[PBEsol on HSE06 geometries] monoclinic HfO2 (P21/c, #14), Be_Hf center, defect charge -1, electron spin 1/2, point symmetry ~C1 (remark: this charge is never the stable one): total spin population on the Be atoms = 0.00 electrons, total spin population on the Hf atoms = -0.02 electrons, total spin population on the O atoms = 1.02 electrons
[r2SCAN molecular dynamics] Sb2Te3, recoiling Te atom, tetradymite structure, bonded to 6 Sb, 140-atom cell at 0 K, at r2SCAN+rVV10's lattice, kicked about 3° off [0001], 48° from pointing at a bonded neighbour, on a line that passes 2.4 Å from the Sb atom 2.1 Å ahead, one trajectory after a recoil of 10.9 eV: distance of the primary knock-on atom (PKA) from its initial position at 7.97 fs = 0.32 Å, distance of the primary knock-on atom (PKA) from its initial position at 10.77 fs = 0.43 Å, distance of the primary knock-on atom (PKA) from its initial position at 16.46 fs = 0.66 Å, distance of the primary knock-on atom (PKA) from its initial position at 25.35 fs = 0.99 Å, distance of the primary knock-on atom (PKA) from its initial position at 35.04 fs = 1.32 Å, distance of the primary knock-on atom (PKA) from its initial position at 54.29 fs = 1.87 Å